First-principles data

We ran HSE on α-MnTe [P63/mmc] (-3% biaxial strain in the (0001) plane, other dimensions held) and found that its magnetic moment is 0.00 Bohr magnetons per atom.
We ran r²SCAN on C2 Hf1 N3 Ti4 [R3m, rhombohedral] (-1% biaxial strain in the (0001) plane) and found that its N(E) within ~0.2 eV of EF is 0.274 states/eV per atom, its E_strained − E_unstrained is 4.126 meV atom⁻¹ and its average of the two in-plane principal stresses (tension taken as positive) is -6.228 GPa.